Q: What does r2SCAN molecular dynamics give for a primary Ga recoil in GaN (gallium mononitride) [P6_3mc] (wurtzite (B4), 4-fold coordinated by N, 192-atom box at 0 K, initial momentum tilted about 3° from [000-1] and 69° from the bond vector toward a neighbor, with the N atom 3.2 Å ahead lying 0.2 Å off the recoil axis, one simulation with 51.4 eV transferred to the struck atom)?
A: The distance of the struck atom from its site (at 57.84 fs) is 2.90 Å, the distance of the struck atom from its site (at 87.29 fs) is 2.91 Å, the distance of the struck atom from its site (at 129.34 fs) is 2.72 Å, the distance of the struck atom from its site (at 194.68 fs) is 1.55 Å, the distance of the struck atom from its site (at 289.07 fs) is 0.94 Å and the distance of the struck atom from its site (at 434.8 fs) is 0.74 Å.

Q: What does r2SCAN molecular dynamics give for a recoiling S atom in MoS2 (2H polytype, bonded to 3 Mo, 150-atom cell at 0 K, at r2SCAN+rVV10's lattice, kicked about 3° off the line of one of its bonds, away from that neighbour, 98° from pointing at a bonded neighbour, 133° from the c axis, on a line that passes 0.2 Å from the S atom 4.8 Å ahead, one trajectory after a recoil of 9.09 eV)?
A: The distance of the struck atom from its site (at 38.71 fs) is 2.08 Å, the distance of the struck atom from its site (at 58.43 fs) is 2.61 Å, the distance of the struck atom from its site (at 90.28 fs) is 2.99 Å, the distance of the struck atom from its site (at 132.75 fs) is 3.46 Å, the distance of the struck atom from its site (at 196.45 fs) is 4.51 Å and the distance of the struck atom from its site (at 297.31 fs) is 4.69 Å.